Calculated properties

crystal; case; method; remark; result
lanthanum-doped Hf0.5Zr0.5O2, monoclinic P21/c polymorph, 6.25% cation-site substitution, 1.56% of O sites vacant as compensation; εxx = εyy = +3% referred to the polar phase's (111) plane, this phase's own lowest-energy orientation, one SQS realization, Hf15Zr15La2O63; r2SCAN+rVV10; -; "mean atomic charge of La from Bader analysis 2.14 e; mean atomic charge of Hf from Bader analysis 2.72 e; mean atomic charge of Zr from Bader analysis 2.67 e; mean atomic charge of O from Bader analysis -1.35 e"
La+Ta co-substituted HfO2 with the tetragonal P42/nmc structure (cation-site fractions: 6.25% La, 6.25% Ta); εxx = εyy = -2% referred to the polar phase's (001) plane, this phase's own lowest-energy orientation, one SQS realization, Hf28La2Ta2O64; r2SCAN+rVV10; the tetragonal cell is distorted, and is tetragonal only on average; "mean atomic charge of La from Bader analysis 2.16 e; mean atomic charge of Hf from Bader analysis 2.73 e; mean atomic charge of Ta from Bader analysis 3.00 e; mean atomic charge of O from Bader analysis -1.35 e"
polar orthorhombic (Pca21) Hf0.5Zr0.5O2 with La on 6.25% of the cation sites and compensating vacancies on 1.56% of the O sites; fully relaxed Hf15Zr15La2O63 supercell, one special quasi-random structure; r2SCAN+rVV10; -; "mean atomic charge of La from Bader analysis 2.14 e; mean atomic charge of Hf from Bader analysis 2.73 e; mean atomic charge of Zr from Bader analysis 2.68 e; mean atomic charge of O from Bader analysis -1.36 e"
polar orthorhombic (Pca21) ZrO2 with La on 6.25% of the cation sites and compensating vacancies on 1.56% of the O sites; (001) film at -2% biaxial strain, one quasi-random Zr30La2O63 cell; r2SCAN+rVV10; -; "mean atomic charge of La from Bader analysis 2.13 e; mean atomic charge of Zr from Bader analysis 2.68 e; mean atomic charge of O from Bader analysis -1.34 e"